DFT results

MgNi3C2 [P6422] | DFT (PBE) | mean atomic volume 9.7 Å³/atom
V3MoO6 [R3], +1.2% uniaxial strain along [0001] | DFT (PBE) (remark: doubtful) | mean atomic volume 10.1 Å³/atom
LiBiTa2N4 [I-4m2] | PET-MAD-S 1.6 (machine-learned potential) | mean atomic volume 11.7 Å³/atom
Ti2CSi [R-3m] | MACE-MPA-0 (machine-learned potential) | mean atomic volume 13.1 Å³/atom
HfSn3S8 [P2/m], -0.5% biaxial strain in the (001) plane | PBE+D3(BJ) | mean atomic volume 22.2 Å³/atom
TaSbS5 [I4mm] | MACE-MPA-0 (machine-learned potential) | mean atomic volume 35.5 Å³/atom
GaAl4BN6 [P3m1] | DFT (PBEsol) | mean atomic volume 9.9 Å³/atom
SrCaZrTiO6 [P4/n] | MACE-MPA-0 (machine-learned potential) | mean atomic volume 13.0 Å³/atom